DFT results

Nb3Zr2N5 (R-3m)
functional: revPBE
remark: doubtful: it includes the strain energy of another functional's geometry
energy of formation: -1.3 eV/atom

YPt5 (P6/mmm)
functional: rSCAN
density of states within about 0.2 eV of the Fermi level: 0.679 states/eV per atom

SnSi3CGe3 (Pmm2), -3.6% biaxial strain in the (001) plane
functional: LDA (VWN)
density of states within about 0.2 eV of the Fermi level: 0.165 states/eV per atom

half-Heusler MgCuBi (F-43m)
functional: PET-MAD-S 1.6 (machine-learned potential)
volume: 21 Å³/atom